{"compound": "cubic YNiBi(110)/chalcopyrite AgGaTe2(101) heterojunction", "method": "r2SCAN+rVV10 with HSE06 band edges", "valence offset (film less substrate) [eV]": 0.696, "conduction offset (film less substrate) [eV]": -0.143}
{"compound": "orthorhombic CaTi2O4(001) deposited on cubic TiN(100)", "method": "r2SCAN+rVV10", "work of separation [J/m²]": 1.81, "shortest distance across [Å]": 2.01, "contact potential [eV]": -0.0149}
{"compound": "tetragonal Zr3SiO8", "space_group": "#121", "method": "DFT (r2SCAN)", "density [g/cm³]": 5.53, "energy above competing phases [meV/atom]": 47, "cohesive energy [eV/atom]": 7.24}
{"compound": "orthorhombic PdSi(111) deposited on trigonal PtSe2(0001)", "method": "r2SCAN+rVV10", "work of separation [J/m²]": 0.997, "shortest distance across [Å]": 2.41, "contact potential [eV]": -0.486}
{"compound": "monoclinic SrSiO3(10-1)/β-Zr2N2S(10-10) heterojunction", "method": "r2SCAN+rVV10 with HSE06 band edges", "valence offset (film less substrate) [eV]": -3.29, "conduction offset (film less substrate) [eV]": 1.74}
{"compound": "orthorhombic Y3Ge4(001) deposited on hexagonal CaIn2P2(0001)", "method": "r2SCAN+rVV10", "remark": "this method failed a lab check: work of separation", "work of separation [J/m²]": 1.54}
{"compound": "Cmc21 Si2N2O(110) on I-42d CuInSe2(101)", "method": "r2SCAN+rVV10 with HSE06 band edges", "valence offset (film less substrate) [eV]": -1.99, "conduction offset (film less substrate) [eV]": 3.92}
{"compound": "a-Al2O3 with a PtRu overlayer", "method": "DFT (r2SCAN)", "remark": "a learned potential made the glass", "work function of the parted electrode [eV]": 5.00, "unrelaxed work of separation [J/m²]": 1.44}
{"compound": "Pm-3m YMg(110) on F-43m GaP(110)", "method": "r2SCAN+rVV10", "remark": "this method failed a lab check: work of separation", "work of separation [J/m²]": 2.46}
{"compound": "C2/c Y2MoO6(110) on I-42d CuInS2(103)", "method": "r2SCAN+rVV10", "work of separation [J/m²]": 0.849, "shortest distance across [Å]": 2.14, "interface dipole [eV]": -0.820}
{"compound": "tetragonal SrWO4(101) deposited on trigonal SrZn2P2(0001)", "method": "r2SCAN+rVV10", "work of separation [J/m²]": 0.612, "shortest distance across [Å]": 2.08, "interface dipole [eV]": -1.58}
{"compound": "zinc-blende AlSb(110) deposited on antiperovskite Sr3BiN(110)", "method": "r2SCAN+rVV10", "work of separation [J/m²]": 0.762, "shortest distance across [Å]": 2.08, "interface dipole [eV]": 2.62}
{"compound": "zircon-type YVO4(100) with a hexagonal LiPd(10-11) overlayer", "method": "r2SCAN+rVV10 with HSE06 band edges", "remark": "this method failed a lab check: a barrier's change between two metals on one substrate", "electron barrier [eV]": 0.329, "hole barrier [eV]": 4.13}
{"compound": "orthorhombic Zr3AlN(001) deposited on orthorhombic Zn2SnO4(010) [spinel (110)]", "method": "r2SCAN+rVV10", "shortest distance across [Å]": 2.00, "interface dipole [eV]": -0.628}
{"compound": "vertical WSeTe/CdI2 heterostructure of monolayers", "method": "r2SCAN+rVV10 with HSE06 band edges", "remark": "this method failed a lab check: barrier for holes", "hole barrier from the lower sheet into the upper [eV]": -2.01}
{"compound": "trigonal BaZnO2(10-10) deposited on cubic Ge(111), lattice match 3", "method": "r2SCAN+rVV10", "work of separation [J/m²]": 1.47, "shortest distance across [Å]": 1.78, "interface dipole [eV]": -1.49}
{"compound": "hexagonal Ni3Sn", "space_group": "#194", "method": "r2SCAN+rVV10", "work of adhesion to Zn(0001) by r2SCAN+rVV10 [J/m²]": 2.45, "energy of the interface with Zn(0001) by r2SCAN+rVV10 [J/m²]": 0.01, "wetting ratio with Zn(0001) by r2SCAN+rVV10": 2.058}
{"compound": "P4/nmm LaSF(001) on Fd-3m Ge(100)", "method": "r2SCAN+rVV10", "shortest distance across [Å]": 2.47, "interface dipole [eV]": -0.276}
{"compound": "rhombohedral NiCl2(0001) with a fcc Ni(100) overlayer", "method": "r2SCAN+rVV10 with HSE06 band edges", "remark": "this method failed a lab check: a barrier's change between two metals on one substrate", "electron barrier [eV]": 1.19, "hole barrier [eV]": 3.04}
{"compound": "Fm-3m Cu(111) on F-43m BAs(111)B", "method": "r2SCAN+rVV10 with HSE06 band edges", "remark": "this method failed a lab check: a barrier's change between two metals on one substrate", "electron barrier [eV]": 1.64, "hole barrier [eV]": 0.117}
{"compound": "Pd(001)/SrO(001) (rock salt structure) stack", "method": "r2SCAN+rVV10 with HSE06 band edges", "electron barrier [eV]": 2.66}
{"compound": "CaFe2O4-type SrIn2O4(100)/cubic BP(111)B heterojunction, lattice match 2", "method": "r2SCAN+rVV10 with HSE06 band edges", "valence offset (film less substrate) [eV]": -3.44, "conduction offset (film less substrate) [eV]": -1.90}
{"compound": "Al0.5625Ga0.4375As/InP on In0.75Ga0.25P(001)", "method": "HSE06+SOC", "electron barrier from the first layer into the second [eV]": -0.487, "hole barrier from the first layer into the second [eV]": 0.130, "calculated first layer's gap [eV]": 1.77, "calculated second layer's gap [eV]": 1.41}
{"compound": "cubic InP(110) deposited on β-TeO3(11-20)", "method": "r2SCAN+rVV10", "work of separation [J/m²]": 2.82, "shortest distance across [Å]": 1.56, "interface dipole [eV]": -1.98}